According to r²SCAN, a (100) slab of Hf-Fe-Al compound HfFe<sub>4</sub>Al<sub>8</sub> [I4/mmm, No. 139] (terminated by HfAl<sub>4</sub> over Al and, on the other side, terminated by Al over Al and 4 Fe) has a mean surface energy of 1.76 J/m² and a mean tensile surface stress averaged over directions of 1.7 N/m.

At the r²SCAN level, a (110) slab of Er-Zn compound ErZn<sub>12</sub> [I4/mmm, No. 139] (terminated by half a layer of Zn over 2 Zn and 2 Zn and, on the other side, terminated by half a layer of Zn over 2 Zn and ErZn<sub>2</sub>) shows a mean surface energy of 1.28 J/m² and a mean tensile surface stress averaged over directions of 1.5 N/m.

At the r²SCAN level, the (001) surface of γ-Nb4N3 [I4/mmm] (ending in Nb2N over Nb and, on the other side, ending in Nb over 2 N) shows a mean surface energy of 1.82 J/m² and a mean tensile surface stress averaged over directions of 5.6 N/m.

At the r²SCAN level, a (0001) slab of calcium nickel boride (Ca<sub>3</sub>Ni<sub>7</sub>B<sub>2</sub>) [R-3m, No. 166] (terminated by Ni over Ca and, on the other side, terminated by Ca over 3 Ni) shows a mean surface energy of 1.35 J/m² and a mean tensile surface stress averaged over directions of 1.9 N/m.

At the r²SCAN level, a (11-21) slab of U-Rh-Sn compound URhSn [P-62m, No. 189] (terminated by RhSn over U and, on the other side, terminated by 2 Rh over 2 U) shows a mean surface energy of 1.15 J/m² and a mean tensile surface stress averaged over directions of 1.3 N/m.

At the r²SCAN level, the (10-11) surface of V4Al23 [P63/mmc] (ending in V over Al and, on the other side, ending in Al over Al and 6 Al) shows a mean surface energy of 1.46 J/m² and a mean tensile surface stress averaged over directions of 2.1 N/m.

According to r²SCAN, the (01-12) surface of FeRh4Si2 [R-3m] (ending in 2 Rh over 2 Si and, on the other side, ending in Fe over 2 Rh) has a mean surface energy of 2.08 J/m² and a mean tensile surface stress averaged over directions of 2.6 N/m.

According to r²SCAN, a (100) slab of Heusler Fe<sub>2</sub>TiSn [Fm-3m, No. 225] (terminated by 2 Fe over TiSn and, on the other side, terminated by TiSn over 2 Fe) has a mean surface energy of 1.84 J/m² and a mean tensile surface stress averaged over directions of 3.0 N/m.

At the r²SCAN level, the (10-11) surface of TiNbGaC [P-6m2] (ending in half a plane of C over Ga and Nb and, on the other side, ending in half a plane of C over Ga and Ti) shows a mean surface energy of 2.33 J/m² and a mean tensile surface stress averaged over directions of 1.4 N/m.

According to r²SCAN, a (01-12) slab of titanium aluminum carbide (Ti<sub>2</sub>AlC) [R3m, No. 160] (terminated by Al over Ti and, on the other side, terminated by Ti over C, Ti and Al) has a mean surface energy of 2.03 J/m² and a mean tensile surface stress averaged over directions of 0.3 N/m.

At the r²SCAN+rVV10 level, a (100) slab of AgIn<sub>3</sub>As<sub>2</sub>Te<sub>2</sub> [P-4m2, No. 115] (terminated by AgInAsTe over In<sub>2</sub>AsTe and, on the other side, terminated by In<sub>2</sub>AsTe over AgInAsTe) shows a mean surface energy of 0.58 J/m² and a mean tensile surface stress averaged over directions of 0.5 N/m.

At the r²SCAN+rVV10 level, a (110) slab of lanthanum ruthenium telluride (La<sub>5</sub>RuTe<sub>2</sub>) [Pbam, No. 55] (terminated by half a layer of Te over 2 La and, on the other side, terminated by half a layer of Te over La) shows a mean surface energy of 0.88 J/m² and a mean tensile surface stress averaged over directions of 0.8 N/m.

At the r²SCAN level, a (011) slab of Mg-Cr-Rh compound Mg<sub>5</sub>CrRh<sub>6</sub> [Immm, No. 71] (terminated by Mg over Rh, Mg and Rh and, on the other side, terminated by Rh over Mg and Rh) shows a mean surface energy of 1.88 J/m² and a mean tensile surface stress averaged over directions of 1.1 N/m.

According to r²SCAN, a (10-11) slab of Mg-Hf-Rh-Zn compound MgHf<sub>2</sub>Rh<sub>4</sub>Zn [R-3m, No. 166] (terminated by Mg over Rh and, on the other side, terminated by Rh over Hf, Rh and Zn) has a mean surface energy of 2.33 J/m² and a mean tensile surface stress averaged over directions of 3.0 N/m.

At the r²SCAN level, a (11-21) slab of Zr-Pt-Al compound ZrPtAl [P-62m, No. 189] (terminated by PtAl over Zr and, on the other side, terminated by 2 Pt over 2 Zr) shows a mean surface energy of 1.79 J/m² and a mean tensile surface stress averaged over directions of 1.8 N/m.

At the r²SCAN level, a (10-11) slab of TiAs (titanium monoarsenide) [P6<sub>3</sub>/mmc, No. 194] (terminated by As over Ti and As and, on the other side, terminated by Ti over As) shows a mean surface energy of 1.31 J/m² and a mean tensile surface stress averaged over directions of 0.7 N/m.

According to r²SCAN, a (110) slab of zirconium niobium carbide (Zr<sub>4</sub>NbC<sub>4</sub>) [I4/m, No. 87] (terminated by Nb over ZrC and, on the other side, terminated by ZrC over C) has a mean surface energy of 2.55 J/m² and a mean tensile surface stress averaged over directions of 0.9 N/m.

According to r²SCAN, a (100) slab of strontium niobium oxide (Sr<sub>3</sub>Nb<sub>4</sub>O<sub>12</sub>) [Im-3, No. 204] (terminated by Sr<sub>3</sub>O<sub>4</sub> over 2 O and, on the other side, terminated by 2 O over Nb<sub>4</sub>O<sub>4</sub>) has a mean surface energy of 1.14 J/m² and a mean tensile surface stress averaged over directions of 1.4 N/m.

At the r²SCAN level, a (111) slab of ErAl<sub>2</sub> (erbium dialuminide) [Fd-3m, No. 227] (terminated by half a layer of Er over Al and, on the other side, terminated by half a layer of Er over 3 Al) shows a mean surface energy of 1.53 J/m² and a mean tensile surface stress averaged over directions of 1.7 N/m.

According to r²SCAN, a (0001) slab of Mg-Ni-Rh compound Mg<sub>2</sub>Ni<sub>3</sub>Rh [R-3m, No. 166] (terminated by half a layer of Mg over Rh and, on the other side, terminated by half a layer of Mg over 3 Ni) has a mean surface energy of 1.83 J/m² and a mean tensile surface stress averaged over directions of 1.4 N/m.

According to r²SCAN+U, a (110) slab of V<sub>2</sub>O<sub>3</sub> (vanadium trioxide) [Iba2, No. 45] (terminated by O over VO and, on the other side, terminated by V over 3 O) has a mean surface energy of 1.44 J/m² and a mean tensile surface stress averaged over directions of 1.3 N/m.

At the r²SCAN level, a (100) slab of half-Heusler TiPtGe [F-43m, No. 216] (terminated by Pt over TiGe and, on the other side, terminated by TiGe over Pt) shows a mean surface energy of 2.27 J/m² and a mean tensile surface stress averaged over directions of 2.3 N/m.

At the r²SCAN level, a (100) slab of Y-Ag-Au-Al compound Y<sub>2</sub>AgAu<sub>3</sub>Al<sub>4</sub> [P-4m2, No. 115] (terminated by YAgAuAl<sub>2</sub> over YAu<sub>2</sub>Al<sub>2</sub> and, on the other side, terminated by YAu<sub>2</sub>Al<sub>2</sub> over YAgAuAl<sub>2</sub>) shows a mean surface energy of 1.42 J/m² and a mean tensile surface stress averaged over directions of 1.3 N/m.

At the r²SCAN level, the (001) surface of Ni2MnGa [I4/mmm] (ending in 2 Ni over MnGa and, on the other side, ending in MnGa over 2 Ni) shows a mean surface energy of 2.13 J/m² and a mean tensile surface stress averaged over directions of 2.3 N/m.